DFT results

CoFe (#38) by GGA-PBEsol → formation energy per atom 0.00 eV atom⁻¹
CaSe2 (#139) by MACE-MPA-0 (machine-learned potential) → atomic volume 29.3 Å³ per atom
NiPt (P-6m2) by GGA-PBE → atomic volume 13.7 Å³ per atom
MgZnO2 (R-3m), -0.5% uniaxial strain along [11-20] by rigid-ion Morse (force field) → lowest zone-center optical phonon frequency (negative if imaginary) 122.9 1/cm
MgCuO2 (#166) by GGA-PBE → formation energy per atom -1.49 eV atom⁻¹
CuCrAsCl (#160) by GGA-PBE → net magnetization 0.75 μ_B/atom
ScLuO3 (#156), -3% uniaxial deformation along [1-100] by GW (G0W0@PBE) (remark: doubtful: the result may have an error that comes from the set-up or the analysis) → calculated E_g (direct) 4.440 eV
LiPd2Sn (#225) by r²SCAN → C44 59.09 GPa, VRH Poisson's ratio 0.400
perovskite KMgF3 (Pm-3m) by GW (G0W0@PBE) → calculated E_g (direct) 11.83 eV
HfTiS4 (#11) by HSE → calculated E_g (direct) 1.404 eV
6H-SiC, relaxed at 12 GPa from form 2 of P63mc by GGA-PBEsol → enthalpy relative to the P63mc phase (form 1) 0.230 meV per atom
CdZnS2 (#160) by Stillinger-Weber (force field) → atomic volume 22.2 Å³ per atom